Simulation summary

With r2SCAN-D4//ωB97X-D3(BJ), we obtain for the gas-phase dissociative ionization e⁻ + GeH(OMe) → GeH⁺ + OCH3 + 2 e⁻ (remark: not checked against measurements) a thermochemical onset at 0 K of 11.62 eV.
With PBE0-D3(BJ)//ωB97X-D3(BJ), we obtain for the electron-induced cleavage of a free Fe(CO)3(NH3) molecule into neutral Fe(CO)3, the NH3⁺ fragment ion and 2 outgoing electrons (remark: not checked against measurements) a thermochemical onset at 0 K of 11.26 eV.
With PBE0-D3(BJ)//ωB97X-D3(BJ), we obtain for the gas-phase dissociative ionization e⁻ + CoMe(CO)4 → Co(CO)4 + CH3⁺ + 2 e⁻ (remark: not checked against measurements; the double hybrid and the other functionals disagree) a thermochemical onset at 0 K of 11.55 eV.
With ωB97M-V//ωB97X-D3(BJ), we obtain for the gas-phase dissociative ionization e⁻ + Rh(allyl)(CO)3 → Rh(allyl)(CO)2⁺ + CO + 2 e⁻ (remark: not checked against measurements; far from the other functionals) a thermochemical onset at 0 K of 8.00 eV.
With ωB97M-V//ωB97X-D3(BJ), we obtain for the gas-phase dissociative ionization e⁻ + CrO2HEt → CrO2H⁺ (rearranged) + C2H5 + 2 e⁻ (remark: not checked against measurements; unsure, as CCSD(T) disagrees; the double hybrid and the other functionals disagree) a thermochemical onset at 0 K of 9.25 eV.
Calculations on the gas-phase dissociative ionization e⁻ + SiF(OEt) → SiF + OEt⁺ (rearranged) + 2 e⁻ with CCSD(T)//ωB97X-D3(BJ) (remark: not checked against measurements) yield a thermochemical onset at 0 K of 11.33 eV.
Calculations on gas-phase ion-pair production with cation rearrangement (e⁻ + MnOBr2 → MnOBr⁺ + Br⁻ + e⁻) with r2SCAN-D4//ωB97X-D3(BJ) (remark: not checked against measurements) yield a thermochemical onset at 0 K of 9.39 eV.
Calculations on the gas-phase dissociative ionization e⁻ + Fe(CO)4(NCMe) → Fe(CO)3(NCMe) + CO⁺ + 2 e⁻ (NCMe: acetonitrile) with PBE0-D3(BJ)//ωB97X-D3(BJ) (remark: not checked against measurements; the double hybrid and the other functionals disagree) yield a thermochemical onset at 0 K of 15.11 eV.
With PBE0-D3(BJ)//ωB97X-D3(BJ), we obtain for the reaction GaH3(C2H4)(g) + e⁻ → GaH2(C2H4)(g) + H⁻(g) (remark: not checked against measurements) a thermochemical onset at 0 K of 2.16 eV.
With PBE0-D3(BJ)//ωB97X-D3(BJ), we obtain for the gas-phase dissociative electron attachment e⁻ + SnMe3(tBu) → SnMe3⁻ + tBu (remark: not checked against measurements) a thermochemical onset at 0 K of 0.94 eV.
Calculations on the gas-phase ion-pair formation e⁻ + FeI2(CO)4 → FeI(CO)4⁺ + I⁻ + e⁻ with ωB97M-V//ωB97X-D3(BJ) (remark: not checked against measurements) yield a thermochemical onset at 0 K of 6.67 eV.
Calculations on the electron-induced cleavage of a free FeF2(CO) molecule into neutral FeF2, the CO⁺ fragment ion and 2 outgoing electrons with B2GP-PLYP-D3(BJ)//ωB97X-D3(BJ) (remark: not checked against measurements) yield a thermochemical onset at 0 K of 14.45 eV.
With PBE0-D3(BJ)//ωB97X-D3(BJ), we obtain for the gas-phase dissociative ionization e⁻ + BHEt → BEt⁺ (rearranged) + H + 2 e⁻ (remark: not checked against measurements) a thermochemical onset at 0 K of 11.52 eV.
With r2SCAN-D4//ωB97X-D3(BJ), we obtain for the polar dissociation of an isolated SnBr2I molecule to SnBrI⁺ and Br⁻ by electron impact (remark: not checked against measurements) a thermochemical onset at 0 K of 7.35 eV.
Calculations on the gas-phase dissociative electron attachment e⁻ + GeCl(NMe2) → GeCl⁻ + NMe2 with CCSD(T)//ωB97X-D3(BJ) (remark: not checked against measurements) yield a thermochemical onset at 0 K of 2.13 eV.
Calculations on the gas-phase ion-pair formation e⁻ + SiMe3(nPr) → SiMe3⁺ + nPr⁻ + e⁻ with ωB97M-V//ωB97X-D3(BJ) (remark: not checked against measurements) yield a thermochemical onset at 0 K of 9.99 eV.
With PBE0-D3(BJ)//ωB97X-D3(BJ), we obtain for the gas-phase dissociative electron attachment e⁻ + In(C5Me5)Me2 → In(C5Me5)Me + CH3⁻ (remark: not checked against measurements) a thermochemical onset at 0 K of 2.42 eV.
Calculations on the gas-phase dissociative ionization e⁻ + CpH → Cp + H⁺ + 2 e⁻ (parent molecule: cyclopentadiene) with PBE0-D3(BJ)//ωB97X-D3(BJ) yield a thermochemical onset at 0 K of 16.95 eV.
With ωB97M-V//ωB97X-D3(BJ), we obtain for the gas-phase ion-pair formation e⁻ + RhCp(C2Me2)(CO) → RhCp(CO)⁻ + MeC≡CMe⁺ + e⁻ (C2Me2: 2-butyne) (remark: not checked against measurements) a thermochemical onset at 0 K of 9.52 eV.
With ωB97M-V//ωB97X-D3(BJ), we obtain for the gas-phase ion-pair formation e⁻ + (CF3)2C=CH2 → CF3CCH2⁻ + CF3⁺ + e⁻ (parent molecule: hexafluoroisobutene) (remark: not checked against measurements) a thermochemical onset at 0 K of 11.56 eV.
With r2SCAN-D4//ωB97X-D3(BJ), we obtain for e + HfCl3(NC4H8) → NC4H8 + HfCl3+ + 2e (dissociative ionization, gas phase) (ligand: pyrrolidino) (remark: not checked against measurements) a thermochemical onset at 0 K of 11.76 eV.
Calculations on the reaction OsBr2(g) + e⁻ → OsBr(g) + Br⁻(g) with r2SCAN-D4//ωB97X-D3(BJ) (remark: not checked against measurements; includes a large, rough spin-orbit shift) yield a thermochemical onset at 0 K of 0.10 eV.
Calculations on the gas-phase DI channel e⁻ + RuOI2 → 2e⁻ + RuI2⁺ + O with ωB97M-V//ωB97X-D3(BJ) (remark: not checked against measurements; a ground state's spin is unsure) yield a thermochemical onset at 0 K of 13.26 eV.
With PBE0-D3(BJ)//ωB97X-D3(BJ), we obtain for the gas-phase dissociative ionization e⁻ + SiMeF3 → SiF3 + CH3⁺ + 2 e⁻ (remark: not checked against measurements) a thermochemical onset at 0 K of 14.21 eV.